Simulation summary

Task: estimate the r²SCAN+rVV10 result for an N atom (in C2H6N; bonded to 2 C, and to Si of the surface) of reacted ZrCp(NMe2)3 (split into C9H17FN2Zr (with F from the slab, on F) and C2H6N (on Si)) on Si(100)-(2×1):F with F–Si–Si–F dimers (coverage 0.85 per nm²) (remark: other products may be lower).
Answer: min. N-C bond distance 1.45 angstrom, longest N–C bond 1.46 angstrom, N–Si bond length to the surface 1.72 angstrom and vertical distance above the highest heavy atom of the adsorbate-free surface 0.2 angstrom

Task: estimate the r²SCAN+rVV10 result for an N atom (in C6H18N3Ti; bonded to 2 C and Ti) of the adsorbed product of the step Ti(NMe2)4 → Ti(NMe2)3* + NMe2* on pristine palladium (111) substrate (coverage 0.95 per nm²) (remark: the product may have lower forms).
Answer: min. N-C bond distance 1.44 angstrom, longest N–C bond 1.45 angstrom, internuclear distance of the nitrogen-titanium bond 1.91 angstrom and vertical distance above the highest heavy atom of the adsorbate-free surface 3.4 angstrom

Q: What does r²SCAN+rVV10 give for an N atom (bonded to 2 C and Mo, and to Ru of the surface; one of 2 alike) of intact adsorbed Mo(NtBu)2(NMe2)2 on Ru(0001), with a quarter layer of O in hcp hollows (2×2) (coverage 0.57 per nm²)?
A: The min. N-C bond distance is 1.47 angstrom, the longest N–C bond is 1.48 angstrom, the internuclear distance of the nitrogen-molybdenum bond is 2.27 angstrom, the N–Ru bond length to the surface is 2.23 angstrom and the vertical distance above the highest heavy atom of the adsorbate-free surface is 1.1 angstrom.

Task: estimate the r²SCAN+rVV10 result for an N atom (bonded to 2 C and Hf, and to Ti of the surface; one of 2 alike) of intact adsorbed Hf(NMe2)4 on (001)-oriented anatase TiO₂ after surface hydroxylation (4.7 × 10¹⁴ terminal OH groups/cm²) (coverage 0.78 per nm²) (remark: the real surface's full reconstruction is left out; at best metastable, as a reacted form is lower).
Answer: min. N-C bond distance 1.47 angstrom, longest N–C bond 1.48 angstrom, internuclear distance of the nitrogen-hafnium bond 2.31 angstrom, N–Ti bond length to the surface 2.11 angstrom and vertical distance above the highest heavy atom of the adsorbate-free surface 0.6 angstrom

Q: What does r²SCAN+rVV10 give for an N atom (in C2H5N; bonded to 2 C, and to Cu of the surface) of the adsorbed product of the step NMe2* → MeN=CH2* + H* (earlier: NMe2 is adsorbed alone) on bare Cu(111) (coverage 1.14 per nm²) (remark: the product may have lower forms)?
A: The min. N-C bond distance is 1.27 angstrom, the longest N–C bond is 1.46 angstrom, the N–Cu bond length to the surface is 2.05 angstrom and the vertical distance above the highest heavy atom of the adsorbate-free surface is 2.2 angstrom.

Q: What does r²SCAN+rVV10 give for an N atom (bonded to 2 C and Ta) of intact adsorbed Ta(NtBu)(NEt2)3 on bare β-Si3N4(0001) (coverage 0.67 per nm²) (remark: the surface is metastable, as it has a lower form)?
A: The min. N-C bond distance is 1.47 angstrom, the longest N–C bond is 1.48 angstrom, the internuclear distance of the nitrogen-tantalum bond is 2.03 angstrom and the vertical distance above the highest heavy atom of the adsorbate-free surface is 4.2 angstrom.

Q: What does r²SCAN+rVV10 give for an N atom (bonded to 2 C and Si, and to In of the surface; one of 2 alike) of intact adsorbed SiMe2(NMe2)2 on pristine bixbyite-type In₂O₃(111) (coverage 0.56 per nm²)?
A: The min. N-C bond distance is 1.47 angstrom, the longest N–C bond is 1.49 angstrom, the internuclear distance of the nitrogen-silicon bond is 1.81 angstrom, the N–In bond length to the surface is 2.45 angstrom and the vertical distance above the highest heavy atom of the adsorbate-free surface is 1.3 angstrom.

Task: estimate the r²SCAN+rVV10 result for an N atom (bonded to 2 C) of intact adsorbed pyridine on bare diamond(100), with symmetric dimers (2×1) (coverage 0.99 per nm²).
Answer: min. N-C bond distance 1.27 angstrom, longest N–C bond 1.45 angstrom and vertical distance above the highest heavy atom of the adsorbate-free surface 2.6 angstrom